PtK2SiTe4 in I4/mcm, tetragonal by HSE06 hybrid DFT => calculated minimum direct band gap 2.11 eV, calculated band-gap energy (incl. SOC) 1.82 eV
MgLi2SiTe4 in I-42m, tetragonal by HSE06 hybrid DFT => calculated minimum direct band gap 2.31 eV, calculated band-gap energy (incl. SOC) 2.02 eV
AlBa2TlS4 in Pnma, orthorhombic, (011) face by r²SCAN+rVV10 => ionization energy (IE) calculated with a semilocal XC functional 5.67 eV, electron affinity at the semilocal level 2.34 eV
Au2V4C3 in P-3m1, trigonal by r2SCAN meta-GGA => formation enthalpy -0.47 eV atom⁻¹
VNiAgO4 in P4_122, tetragonal by r²SCAN+rVV10 (remark: the magnetic order is undecided) => net magnetization 0.29 Bohr magnetons per atom
HfCa2O4 in Pbca, orthorhombic by HSE06 hybrid DFT => formation enthalpy -3.30 eV atom⁻¹
N2O4 in P2_1/c, monoclinic by r²SCAN+rVV10 => elastic shear modulus 7 GPa, modulus of elasticity 18 GPa
Hg2Au5Mg4 in I4/mmm, tetragonal by r2SCAN meta-GGA => average volume per atom 18.6 Å³ per atom
V8Ge5C4 in P-6m2, hexagonal, (0001) face by the study of adsorption in HSE06+D4 (starting from r²SCAN's structures) => E_ads of CO (HSE06+D4) -0.71 eV
GaZn2CdNaSe4S in P2_12_12_1, orthorhombic by r2SCAN meta-GGA => average volume per atom 23.7 Å³ per atom
Fe2Ba2O5 in P2_1, monoclinic by r²SCAN+U => elastic shear modulus 47 GPa, modulus of elasticity 119 GPa
Sn4Zr9N6 in R-3m, rhombohedral by r2SCAN meta-GGA => net magnetization 0.00 Bohr magnetons per atom